CaPt2GaPb (P4/nmm) (-2.4% biaxial strain in the (001) plane) was studied in DFT (r2SCAN), where its strain component in the direction normal to (001) equals 3.180 %.
Within DFT (r2SCAN), Cu2CdGeTe4 (I-42m) (+1.2% biaxial strain in the (001) plane) is found to have a strain component in the direction normal to (001) of -1.451 %.
As<sub>2</sub>La<sub>2</sub>Ni<sub>2</sub>SiSn (P4mm, no. 99) (+0.5% isotropic strain within the (001) plane) was studied in DFT (r2SCAN), where its strain component in the direction normal to (001) equals -0.454 %.
Within DFT (r2SCAN), O<sub>11</sub>Sb<sub>4</sub>Ta<sub>2</sub> (P-1, no. 2) (+1.5% isotropic strain within the (001) plane) is found to have a strain component in the direction normal to (001) of -0.827 %.